First-principles data

When an arsenic atom occupying a selenium lattice site (AsSe) (site 2 of 3) in triclinic Pb7S4Se3 (space group P1, triclinic) (1/6 substitution) is calculated with r2SCAN, the lattice parameter a is 4.263 Å, the b-axis lattice constant is 4.263 Å, the c lattice constant is 21.53 Å, the average nearest-neighbor distance at the 6-coordinate dopant site is 3.019 Å and the relative change in mean atomic volume is -0.573 %.
We ran r2SCAN on rhombohedral CuNO3 (space group R-3c, rhombohedral) and found that its lattice parameter a is 4.685 Å and its c lattice constant is 15.60 Å.
When Ni substituting for Pt in PtPd6Ag (space group P4/mmm) (1 in 4) is calculated with PBEsol, the lattice parameter a is 3.890 Å, the c lattice constant is 7.780 Å, the average nearest-neighbor distance at the 12-coordinate dopant site is 2.708 Å and the relative change in mean atomic volume is -0.736 %.
When orthorhombic Au2Ag (space group Pnma, orthorhombic) is calculated with r2SCAN, the lattice parameter a is 5.866 Å, the b-axis lattice constant is 4.047 Å and the c lattice constant is 8.809 Å.
We ran r2SCAN on Bi substituting for Hg in BeHg2Te3 (space group Cm) (1 in 12) and found that its lattice parameter a is 7.741 Å, its b-axis lattice constant is 13.32 Å, its c lattice constant is 7.228 Å, its average nearest-neighbor distance at the 4-coordinate dopant site is 3.049 Å and its relative change in mean atomic volume is 2.186 %.
We ran r2SCAN on Al substituting for Si (next to 3 Co and 6 Zr) in ZrCoSi (space group P21/m) (1 in 12) and found that its lattice parameter a is 6.350 Å, its b-axis lattice constant is 3.852 Å, its c lattice constant is 10.86 Å, its average nearest-neighbor distance at the 9-coordinate dopant site is 2.658 Å and its relative change in mean atomic volume is 0.694 %.
We ran r2SCAN on an antimony atom occupying a germanium lattice site (SbGe) (site 1 of 3) in orthorhombic La2Pt3HfGe4 (space group C222, orthorhombic) (1/12 substitution) and found that its lattice parameter a is 6.136 Å, its b-axis lattice constant is 6.140 Å, its c lattice constant is 10.89 Å, its average nearest-neighbor distance at the 4-coordinate dopant site is 2.620 Å and its relative change in mean atomic volume is 1.408 %.
We ran r2SCAN on a niobium atom occupying a ruthenium lattice site (NbRu) in FeSi-type RuSi (1/16 substitution) and found that its lattice parameter a is 4.722 Å, its average nearest-neighbor distance at the 13-coordinate dopant site is 2.737 Å and its relative change in mean atomic volume is 1.077 %.